## Pd-Cu-In-Ga compound Pd<sub>2</sub>Cu<sub>2</sub>InGa in #187
MACE-MPA-0 (machine-learned potential) results
G<sub>VRH</sub>: 34.42 GPa
polycrystalline Young's modulus (Hill): 94.60 GPa
elastic constant C<sub>11</sub>: 195.0 GPa
elastic constant C<sub>12</sub>: 124.2 GPa
elastic constant C<sub>13</sub>: 64.50 GPa
elastic constant C<sub>33</sub>: 234.5 GPa

## HfZr3S8 in R-3m
MACE-MPA-0 (machine-learned potential) results
G<sub>VRH</sub>: 58.54 GPa
polycrystalline Young's modulus (Hill): 142.6 GPa
elastic constant C<sub>11</sub>: 270.7 GPa
elastic constant C<sub>12</sub>: 48.69 GPa
elastic constant C<sub>13</sub>: 7.74 GPa
elastic constant C<sub>33</sub>: 139.8 GPa

## Cd<sub>6</sub>Se<sub>5</sub>Te in #146
PET-OMAD-S (machine-learned potential) results
G<sub>VRH</sub>: 13.90 GPa
polycrystalline Young's modulus (Hill): 38.07 GPa
elastic constant C<sub>11</sub>: 67.10 GPa
elastic constant C<sub>12</sub>: 41.43 GPa
elastic constant C<sub>13</sub>: 35.08 GPa
elastic constant C<sub>33</sub>: 78.79 GPa

## Mg5Ge3H in I4/mcm
PET-OMAD-S (machine-learned potential) results
G<sub>VRH</sub>: 28.91 GPa
polycrystalline Young's modulus (Hill): 74.21 GPa
elastic constant C<sub>11</sub>: 100.3 GPa
elastic constant C<sub>12</sub>: 39.75 GPa
elastic constant C<sub>13</sub>: 37.43 GPa
elastic constant C<sub>33</sub>: 85.65 GPa

## ordered Mg<sub>0.5</sub>Cd<sub>0.5</sub>Te in #122
SevenNet-l3i5+D3(BJ) (machine-learned potential) results
G<sub>VRH</sub>: 10.95 GPa
polycrystalline Young's modulus (Hill): 30.02 GPa
elastic constant C<sub>11</sub>: 47.05 GPa
elastic constant C<sub>12</sub>: 35.01 GPa
elastic constant C<sub>13</sub>: 34.84 GPa
elastic constant C<sub>33</sub>: 46.60 GPa

## lithium silver hydride (LiAgH<sub>2</sub>) in #166
DFT (LDA) results
G<sub>VRH</sub>: 31.69 GPa
polycrystalline Young's modulus (Hill): 83.00 GPa
elastic constant C<sub>11</sub>: 128.0 GPa
elastic constant C<sub>12</sub>: 64.58 GPa
elastic constant C<sub>13</sub>: 35.15 GPa
elastic constant C<sub>33</sub>: 129.9 GPa

## aluminum gallium phosphide (Al<sub>5</sub>GaP<sub>6</sub>) in #157, in the unit cell of Al<sub>5</sub>GaAs<sub>6</sub>
DFT-PBE results
G<sub>VRH</sub>: 42.75 GPa
polycrystalline Young's modulus (Hill): 98.24 GPa
elastic constant C<sub>11</sub>: 108.4 GPa
elastic constant C<sub>12</sub>: 20.70 GPa
elastic constant C<sub>13</sub>: 10.87 GPa

## hafnium titanium niobium nitride (HfTi<sub>2</sub>NbN<sub>4</sub>) in #10
PET-OMat-S (machine-learned potential) results
G<sub>VRH</sub>: 135.9 GPa
polycrystalline Young's modulus (Hill): 347.7 GPa
ν<sub>VRH</sub>: 0.280
polycrystalline longitudinal elastic wave velocity v<sub>l</sub>: 7.286 km/s
S-wave velocity of the polycrystalline material: 4.031 km/s
Θ<sub>D</sub> (elastic): 610.5 K

## Mg<sub>2</sub>ScSe<sub>3</sub>F in #187
PET-OMat-S (machine-learned potential) results
G<sub>VRH</sub>: 36.49 GPa
polycrystalline Young's modulus (Hill): 93.91 GPa
elastic constant C<sub>11</sub>: 121.6 GPa
elastic constant C<sub>12</sub>: 65.70 GPa
elastic constant C<sub>13</sub>: 37.84 GPa
elastic constant C<sub>33</sub>: 135.6 GPa

## TaZrCN in P4/mmm
PET-OMat-S (machine-learned potential) results
G<sub>VRH</sub>: 158.4 GPa
polycrystalline Young's modulus (Hill): 397.9 GPa
elastic constant C<sub>11</sub>: 490.5 GPa
elastic constant C<sub>12</sub>: 231.0 GPa
elastic constant C<sub>13</sub>: 123.5 GPa
elastic constant C<sub>33</sub>: 518.7 GPa

## Zn<sub>4</sub>Cd<sub>4</sub>S<sub>7</sub>Se in #156
Stillinger-Weber (force field) results
G<sub>VRH</sub>: 38.64 GPa
polycrystalline Young's modulus (Hill): 98.96 GPa
elastic constant C<sub>11</sub>: 131.1 GPa
elastic constant C<sub>12</sub>: 48.89 GPa
elastic constant C<sub>13</sub>: 45.53 GPa
elastic constant C<sub>33</sub>: 134.8 GPa

## GeSi7C8 in R3m
PET-OMAD-S (machine-learned potential) results
G<sub>VRH</sub>: 169.3 GPa
polycrystalline Young's modulus (Hill): 399.8 GPa
elastic constant C<sub>11</sub>: 454.6 GPa
elastic constant C<sub>12</sub>: 110.8 GPa
elastic constant C<sub>13</sub>: 60.69 GPa
elastic constant C<sub>33</sub>: 503.6 GPa